Calculated properties

formula	symmetry	case	method	remark	result
gaseous hydridodimethylaluminium (AlHMe2)	-	C atom (bonded to 3 H and Al; one of 2 alike), isolated, in vacuum	r2SCAN ΔSCF on r2SCAN+rVV10 geometries	its lab check passed, but lacked some of these elements	vacuum-referenced C 1s core-level binding energy calibrated against one experimental peak 289.66 eV; XPS chemical shift of C 1s vs. C bonded to 4 H in CH4(g) -1.18 eV; C 1s initial-state shift vs. C bound to 4 H in CH4(g) -0.34 eV; final-state contribution to the C 1s core-level shift relative to C bonded to 4 H in gas-phase CH4 -0.84 eV
CrB-type calcium monosilicide	-	-	r2SCAN+SOC	not checked against measurements	specific Sharvin conductance, (111) plane 0.272 ×10¹⁵ S/m²; orientation-averaged ballistic conductance per unit area 0.242 ×10¹⁵ S/m²
Ga-Zn-O in the amorphous phase (Ga:Zn at. ratio 1:2)	-	Zn atom (neighbours O at 1.91, 1.96, 1.99 and 2.03 Å; nearest metal Zn at 2.94 Å; 4.34 Å from the defect) at an O vacancy (charge +1; the missing O was bonded to 1 Ga and 3 Zn; nearest metals Ga at 2.0 Å, Zn at 2.2 Å, Zn at 2.3 Å, Zn at 2.7 Å and Zn at 3.3 Å)	r²SCAN	a learned potential made the glass; this form is never the stable one in HSE06	s-channel spin population in the atom's projector augmented-wave sphere 0.003 electrons; np↑ − np↓ within the atomic PAW sphere 0.002 electrons; d-projected spin population within the atomic PAW sphere 0.002 electrons
Ga2O3 in the amorphous state	-	O atom (bonded to 3 Ga; 3.26 Å from the defect) at interstitial H (charge +1; as a hydroxyl; nearest metals Ga at 2.4 Å, Ga at 2.5 Å, Ga at 2.6 Å, Ga at 2.7 Å and Ga at 3.2 Å)	r²SCAN	such values missed their lab check; a learned potential made the glass	NQCC C_Q for ¹⁷O 7.19 MHz; quadrupole asymmetry parameter η 0.27
amorphous Si3N4 with 4.3 NH2 and 4.3 NH per nm²	-	etch step (*N)3SiF + HF(g) + H2O(g) → (*N)2SiF2 + *NH + H2O(g) (HF breaking the Si-N back bond, with H2O as the proton's relay), one Si at the site coordinated before the step to F at 1.59 Å and N at 1.73, 1.76 and 1.78 Å, 1.16 nm² simulation cell	transition-state theory on RPBE//r2SCAN+rVV10	r2SCAN+rVV10 missed its lab check on barriers; its edge-sharing tetrahedra may be unusually reactive; one patch of a glass that a learned potential made; one site of one small amorphous model; the surface is metastable, as it has a lower form	log10 k (k in s⁻¹) at 25 °C, starting from the adsorbed state -9.7; log10 k (k in s⁻¹) at 250 °C, starting from the adsorbed state 0.1; log10 k (k in s⁻¹) at 600 °C, starting from the adsorbed state 5.3
an isolated pair of neutral Sc and Ag atoms	-	lowest electronic state found, head-on collision, by centre-of-mass energy	scalar-relativistic ωB97M-V	not checked against measurements	minimum interatomic separation R_min in a collision at 1000 eV 0.596 Å; minimum interatomic separation R_min in a collision at 3000 eV 0.4079 Å
substitutional Cl on Co sites at the CoSi(001)/TiN(111) interface (B20 CoSi, N-terminated TiN)	-	1.15 nm² of interface per solute atom, surface cell ratio 6:15, relative rotation 0°, residual TiN strain 1.5% / -2.4%	r²SCAN	not checked against measurements; an idealized interface, with no sites tried inside the TiN; may not be fully relaxed; the host has moments that may be an artifact; the interface was relaxed in a higher electronic state; the solute relaxes over 1 Å off that site	E_seg,min (from a substitutional site in bulk CoSi, negative if bound) -4.50 eV
ullmannite-type PdSbS	P213	r2SCAN structure	r²SCAN	-	product of bulk resistivity and electron mean free path, ρ₀λ, for constant mean free path 34.4 ×10⁻¹⁶ Ω m²
zinc oxide	P63mc	P_O at the (0001) I1 stacking fault, in the q = -1 charge state	r²SCAN	not checked against measurements	dopant segregation energy at the site closest to the fault plane, taken from the side of the polar fault with the lower dopant energy, negative values meaning segregation is favored -0.049 eV
RuAl	Pm-3m	interstitial O, most stable site, O next to 2 Al and 4 Ru	r²SCAN	-	Bader charge on O -1.42 e; O Bader volume 8.7 Å^3
amorphous SiO2 with 4.1 OH per 100 Å² of surface	-	reaction O-[C3H9Si]* + TaCl5 → O-TaCl4* + [C3H9Si]Cl at a full inhibitor layer of (dimethylamino)trimethylsilane (bound by SiMe3(NMe2) + H* → SiC3H9* + C2H7N; 2.8 per nm²), less one molecule per cell,, 10 Pa gas pressure, 1.45 nm² cell	transition-state theory on optB88-vdW//r2SCAN+rVV10	not checked against measurements; one patch of a glass that a learned potential made; the slab has a lower form; with estimated vibrations	decadic logarithm of the rate coefficient in s⁻¹ for reaction out of the adsorbed state at 400 °C 0.3
wurtzite GaN with 8.33% Ca and 8.33% Si on the cation sublattice	-	zero pressure, one Ga40Ca4Si4N48 SQS	r2SCAN+rVV10	-	mean basal-plane Born effective charge of N (⊥ c) -2.65 e; average Born effective charge of N along the c axis -2.78 e
amorphous Al2O3 between Mo(110) electrodes with 6.2 more O per nm²	-	model's 47 Mo atoms bonded to 14 Mo in the electrode in a stack	PBEsol on r2SCAN geometries	atoms' shifts narrowly missed their lab check; one small model of the interface; the stack has a lower, rebuilt form	mean Mo 3d XPS binding-energy shift (initial-state approximation, referenced to the mean line position inside the electrode) 0.00 eV; lowest Mo 3d binding energy shift in the initial-state approximation, relative to the average binding energy in the electrode interior -0.10 eV; highest molybdenum 3d core-level binding-energy shift (initial state) from the average over the interior of the electrode 0.08 eV
[VCl2(OH)(H2O)3] (solvent: water)	-	octahedral triplet, two unpaired electrons	ωB97M-V/SMD//B3LYP-D4 with no outer waters	-	V–Cl Wiberg bond index 0.53; V-OH bond order (Wiberg) 0.89; smallest V–O(water) Wiberg bond index (WBI) 0.21; maximum V–OH₂ Wiberg bond index 0.28
polar orthorhombic (Pca21) ZrO2 with Ba on 3.12% of the cation sites and Ta on 6.25% of the cation sites	-	fully relaxed (zero stress), one Zr29Ta2BaO64 SQS realization, single ferroelectric domain, Voigt axes 1 ∥ long lattice vector and 3 ∥ P counted from fluorite	GGA-PBEsol	not checked against measurements	C44 78 GPa; C55 79 GPa; C66 113 GPa
amorphous In-Ga-Zn-O (In:Ga:Zn = 2:1:1)	-	O atom (bonded to 2 Ga and 2 Zn; 3.10 Å from the defect) at an O vacancy holding two H (charge +2; as one H on metal and a hydroxyl; the missing O was bonded to 2 Ga and 1 Zn; nearest metals Ga at 1.8 Å, Ga at 1.9 Å, Zn at 2.1 Å, Ga at 2.5 Å and Ga at 3.7 Å)	r²SCAN	such values missed their lab check; a learned potential made the glass	NQCC C_Q for ¹⁷O -3.23 MHz; quadrupole asymmetry parameter η 0.61